| Crystal | Symmetry | Case | Method | Remark | Result |
|---|---|---|---|---|---|
| chalcopyrite-type LiPN2 | - | temperature: 300 | r²SCAN | - | max. principal κ_L (300 K, BTE, r2SCAN) 47.15 W/(m K); Tr(κ_L)/3 of the isotopically pure material at 300 K (BTE, r2SCAN functional) 46.48 W/(m K); r2SCAN BTE 4ph share of heat-carrying phonon scattering at T = 300 K 4.0 %; thermal-conductivity-weighted median phonon mean free path at 300 K from r2SCAN BTE calculations 70.8 nm; a-axis lattice thermal conductivity at 300 K (r2SCAN, phonon BTE) 43.21 W/(m K); κ_lat,b (300 K, BTE, r2SCAN) 43.21 W/(m K) |
| Pd6B | C2/c | temperature: 300 | r²SCAN | without scattering by electrons; metallic, and in good metals electrons carry most of the heat; the lattice part leaves out scattering by electrons, so may be too high | max. principal κ_L (300 K, BTE, r2SCAN) 3.69 W/(m K); Tr(κ_L)/3 of the isotopically pure material at 300 K (BTE, r2SCAN functional) 3.59 W/(m K); a-axis lattice thermal conductivity at 300 K (r2SCAN, phonon BTE) 3.55 W/(m K); κ_lat,b (300 K, BTE, r2SCAN) 3.46 W/(m K); r2SCAN BTE lattice thermal conductivity along c at 300 K 3.66 W/(m K) |
| Bi4Ni3Th3 | I-43d | temperature: 300 | r²SCAN | - | max. principal κ_L (300 K, BTE, r2SCAN) 3.70 W/(m K); Tr(κ_L)/3 of the isotopically pure material at 300 K (BTE, r2SCAN functional) 3.79 W/(m K); r2SCAN BTE 4ph share of heat-carrying phonon scattering at T = 300 K 6.5 %; thermal-conductivity-weighted median phonon mean free path at 300 K from r2SCAN BTE calculations 41.2 nm; a-axis lattice thermal conductivity at 300 K (r2SCAN, phonon BTE) 3.70 W/(m K); κ_lat,b (300 K, BTE, r2SCAN) 3.70 W/(m K) |
| chalcopyrite BeSiN2 | I-42d | temperature: 300 | r²SCAN | - | max. principal κ_L (300 K, BTE, r2SCAN) 204.76 W/(m K); Tr(κ_L)/3 of the isotopically pure material at 300 K (BTE, r2SCAN functional) 187.33 W/(m K); r2SCAN BTE 4ph share of heat-carrying phonon scattering at T = 300 K 2.1 %; thermal-conductivity-weighted median phonon mean free path at 300 K from r2SCAN BTE calculations 178.9 nm; a-axis lattice thermal conductivity at 300 K (r2SCAN, phonon BTE) 166.51 W/(m K); κ_lat,b (300 K, BTE, r2SCAN) 166.51 W/(m K) |